Computed values

r²SCAN+rVV10 gives ZnIn2Mo3N6 (R3m) an atomic volume of 12 Å3/atom.
DFT-r2SCAN gives La2Sn2O7 (Fd-3m) a net magnetic moment μ of 0.0 μB per atom.